formula	symmetry	case	method	result
SrZrTe₃	No. 194	using the BaZrTe₃ cell parameters	PBE	avg. NN distance r_NN 3.108 Å; mean distance d_avg of the 12 nearest atoms from the Sr site 3.915 Å
KNbCl₆	No. 216	-	PBE+D3(BJ)	volume 29.5 A^3/atom